{"formula": "In0.125Al0.875As/AlAs on AlAs(001)", "xc": "HSE06 with spin–orbit coupling", "conduction-band edge of AlAs above that of In₀.₁₂₅Al₀.₈₇₅As [eV]": -0.036, "valence-band edge of In₀.₁₂₅Al₀.₈₇₅As above that of AlAs [eV]": 0.139, "calculated band gap of In₀.₁₂₅Al₀.₈₇₅As [eV]": 1.890, "calculated band gap of AlAs [eV]": 1.992}
{"formula": "cubic BaF₂(111) deposited on cubic Pd(111)", "xc": "r²SCAN+rVV10", "remark": "this method missed its lab check", "static dielectric constant κ of the film's parent bulk crystal perpendicular to the interface": 7.33, "surface-normal component of the film material's bulk electronic dielectric tensor": 2.30}
{"formula": "InP/In₀.₅Al₀.₅As₀.₈₁₂₅P₀.₁₈₇₅, (001) orientation, at the in-plane lattice constant of InP", "xc": "HSE06 with spin–orbit coupling", "conduction-band edge of In₀.₅Al₀.₅As₀.₈₁₂₅P₀.₁₈₇₅ above that of InP [eV]": 0.293, "valence-band edge of InP above that of In₀.₅Al₀.₅As₀.₈₁₂₅P₀.₁₈₇₅ [eV]": -0.136, "calculated band gap of InP [eV]": 1.384, "calculated band gap of In₀.₅Al₀.₅As₀.₈₁₂₅P₀.₁₈₇₅ [eV]": 1.541}
{"formula": "Cmcm CrB(010) on Pm-3m TmAu(110)", "xc": "r²SCAN+rVV10", "interfacial work of separation [J/m²]": 3.54, "closest atomic contact across the interface [angstrom]": 2.51, "CPD [eV]": 0.57}
{"formula": "orthorhombic Ca₃AsN(100) grown on cubic AlAs(110)", "xc": "r²SCAN+rVV10 with HSE06 band edges", "valence-band edge of Ca₃AsN above that of AlAs [eV]": -0.16, "conduction-band edge of Ca₃AsN above that of AlAs [eV]": -0.51}
{"formula": "a-Y₀.₉Ga₀.₁O₁.₅/4H-SiC insulator-semiconductor interface", "xc": "r²SCAN with hybrid band edges", "remark": "a learned potential made the glass; this method failed a lab check: barrier for electrons", "conduction band offset (barrier for electrons) [eV]": -0.13}
{"formula": "TiSi₂(021) [Cmcm] deposited on hexagonal NbN(101̄0)", "xc": "r²SCAN+rVV10", "interfacial work of separation [J/m²]": 1.83, "closest atomic contact across the interface [angstrom]": 1.76, "CPD [eV]": -0.85}
{"formula": "Nb(110)/MgTiO₃(0001)", "xc": "r²SCAN+rVV10 with HSE06 band edges", "Schottky barrier to the conduction band [eV]": 0.49}
{"formula": "Al₃Sc(111)/4H-structured SiC(112̄0)", "xc": "r²SCAN+rVV10", "remark": "this method failed its lab check", "interfacial work of separation [J/m²]": 2.75, "W_adh (upper limit 2 × metal surface energy) [J/m²]": 2.75, "contact angle [degrees]": 34}
{"formula": "PtSn contact on F-terminated diamond(111)", "xc": "r²SCAN with HSE06 band edges", "remark": "this method failed its lab check", "Schottky barrier to the conduction band [eV]": 0.76, "Schottky barrier to the valence band [eV]": 4.53}
{"formula": "SiO₂(001) [P4₃2₁2] deposited on cubic TlCl(100)", "xc": "r²SCAN+rVV10", "closest atomic contact across the interface [angstrom]": 2.18}
{"formula": "monoclinic Cu₂SnS₃(010) grown on orthorhombic CsS(101)", "xc": "r²SCAN+rVV10 with HSE06 band edges", "valence-band edge of Cu₂SnS₃ above that of CsS [eV]": 0.59, "conduction-band edge of Cu₂SnS₃ above that of CsS [eV]": -1.51}